compound & space group & theory & result \\
\hline
Y5Zn & P4/mmm & DFT (r2SCAN) & largest on-site spin moment (sphere-integrated) 0.59 Bohr magnetons \\
monoclinic Cu$_2$Br$_3$F & C2/m & r2SCAN+U+rVV10 & largest on-site spin moment (sphere-integrated) 0.61 Bohr magnetons \\
monoclinic RbMnCrSe$_3$ & P2$_1$/m & r2SCAN+rVV10 & largest on-site spin moment (sphere-integrated) 3.96 Bohr magnetons \\
SrGeRuO6 & P-31c & DFT (r2SCAN) & largest on-site spin moment (sphere-integrated) 0.96 Bohr magnetons \\
BaV2F6 & P-31m & r2SCAN+U & largest on-site spin moment (sphere-integrated) 2.28 Bohr magnetons \\
monoclinic BaZnMoF$_7$ & P2$_1$/c & r2SCAN+U & largest on-site spin moment (sphere-integrated) 1.71 Bohr magnetons; energy of the most stable non-altermagnetic spin configuration with respect to the most stable altermagnetic one -0.3 meV per magnetic atom \\
cubic TiTaFeRu & F-43m & DFT (r2SCAN) & largest on-site spin moment (sphere-integrated) 1.71 Bohr magnetons \\
LaSc3Zn2 & P4/mmm & DFT (r2SCAN) & largest on-site spin moment (sphere-integrated) 0.32 Bohr magnetons \\